Formula & Symmetry & Case & Functional & Remark & Substitution energy E$_{sub}$ [eV] \\
\hline
TiWCoPt & Pmmm & tantalum substitutional on titanium, 1/8 substitution & TM & doubtful: it includes the strain energy of another functional's geometry & 0.23 \\
SrZnOTe & P2$_{1}$ & cadmium substitutional on zinc, 1/8 substitution & MACE-MPA-0+D3(BJ) (machine-learned potential) & - & 0.31 \\
RbSr$_{2}$O$_{6}$I & R$\bar{3}$ & bromine substitutional on iodine, 1/4 substitution & r²SCAN+D3(BJ)-ATM & doubtful: it includes the strain energy of another functional's geometry & 4.81 \\
Ta$_{2}$NbWS$_{8}$ & P3m1 & phosphorus substitutional on sulfur (site 4 of 8), 1/32 substitution & r²SCAN+SOC & doubtful: it includes the strain energy of another functional's geometry & 2.09 \\
LiLaC2N4 & P21/m & Cd substituting for Li, 1 in 4 & DFT (PBEsol) & - & 4.11 \\
chalcopyrite CuInSe2 & I-42d & Hf substituting for In, 1 in 8 & DFT-LDA & doubtful: it includes the strain energy of another functional's geometry & -0.21 \\
silver aluminate (AgAlO$_{2}$) & Pna2$_{1}$ & indium substitutional on aluminum, 1/8 substitution & r2SCAN meta-GGA & - & 4.64 \\
ordered HfSe$_{1.5}$Te$_{0.5}$ & P3m1 & phosphorus substitutional on tellurium (site 1 of 2), 1/8 substitution & r2SCAN meta-GGA & doubtful: it includes the strain energy of another functional's geometry & 0.89 \\
LaGa2Si2 & P-3m1 & Sb substituting for Si, 1 in 18 & DFT (PBEsol) & - & -0.05 \\
Hf3Te & P1 & Se substituting for Te, 1 in 8 & r²SCAN+SOC & doubtful: it includes the strain energy of another functional's geometry & -0.81 \\
Y$_{5}$Ge$_{3}$ & P6$_{3}$/mcm & silver substitutional on germanium, 1/12 substitution & MACE-MPA-0 (machine-learned potential) & - & 1.95 \\
LiLa$_{2}$FeO$_{6}$ & R$\bar{3}$ & silver substitutional on lithium, 1/4 substitution & DFT (PBEsol) & not the ground state & 4.40 \\
InGa$_{5}$Sb$_{6}$ & P2 & tin substitutional on antimony (next to 3 Ga and 1 In), 1/12 substitution & HSE06 hybrid DFT & doubtful: it includes the strain energy of another functional's geometry & 1.00 \\
La$_{2}$ScPdO$_{6}$ & C2/m & fluorine substitutional on oxygen (4-fold site), 1/18 substitution & SevenNet-0 (machine-learned potential) & - & -1.41 \\
ordered ZnSe$_{0.5}$Te$_{0.5}$ & P3m1 & antimony substitutional on tellurium (site 3 of 4), 1/12 substitution & DFT (PBEsol) & - & 1.33 \\
TaNb4VC3 & P3m1 & Si substituting for C (next to 3 Nb and 3 V), 1 in 12 & BEEF-vdW & - & 2.58 \\